{"formula": "SrHI", "sg": "P4/nmm", "case": "holes", "xc": "r2SCAN + SOC", "thermoelectric power at 600 K and a carrier density of 1e+18 cm⁻³ [μV K⁻¹]": 558, "thermoelectric power at 600 K and a carrier density of 1e+19 cm⁻³ [μV K⁻¹]": 362, "thermoelectric power at 600 K and a carrier density of 1e+20 cm⁻³ [μV K⁻¹]": 179, "thermoelectric power at 600 K and a carrier density of 1e+21 cm⁻³ [μV K⁻¹]": 66}
{"formula": "tetragonal Tb2Pd2In", "sg": "P4/mbm, No. 127", "xc": "r2SCAN", "resistivity at 300 K with current parallel to a [μΩ cm]": 38, "electrical resistivity along the c axis at 300 K [μΩ cm]": 31}
{"formula": "orthorhombic Cu4ZnFeGe2S8", "sg": "Amm2, No. 38", "xc": "r2SCAN", "mean onsite force constant of the copper atoms [N/m]": 71, "mean onsite force constant of the zinc atoms [N/m]": 100, "mean onsite force constant of the iron atoms [N/m]": 128, "mean onsite force constant of the germanium atoms [N/m]": 224, "mean onsite force constant of the sulfur atoms [N/m]": 158}
{"formula": "hexagonal CePO4", "case": "at 600 K", "xc": "r2SCAN+U", "3rd-order/2nd-order force ratio in percent for thermal displacements with classical statistics": 19, "4ph percentage of the scattering rate of heat-carrying modes": 19, "wave-like tunneling share of κL in percent": 19}
{"formula": "triclinic Ge8Se7S", "sg": "P-1, No. 2", "case": "selenium 3d5/2 core state", "xc": "HSE06", "core-level-to-VBM binding energy difference [eV]": 53.07}
{"formula": "L12 TiCo3", "sg": "Pm-3m, No. 221", "xc": "r2SCAN", "formation energy from the elements [eV atom⁻¹]": -0.16}
{"formula": "Ruddlesden–Popper NaLaTiO4", "case": "n-type conduction", "xc": "r2SCAN + SOC", "thermoelectric power at 300 K and a carrier density of 1e+18 cm⁻³ [μV K⁻¹]": -567, "thermoelectric power at 300 K and a carrier density of 1e+19 cm⁻³ [μV K⁻¹]": -369, "thermoelectric power at 300 K and a carrier density of 1e+20 cm⁻³ [μV K⁻¹]": -172, "thermoelectric power at 300 K and a carrier density of 1e+21 cm⁻³ [μV K⁻¹]": -28}
{"formula": "Sr3ScCrO6", "sg": "R-3c", "case": "at 600 K", "xc": "r2SCAN+U", "lattice thermal conductivity κL of an individual 100 nm crystallite along the a axis [W/m-K]": 2.3, "single-grain lattice thermal conductivity κl (b axis, 100 nm grain) [W/m-K]": 2.3, "c-axis κph within one 100 nm crystallite [W/m-K]": 6.2}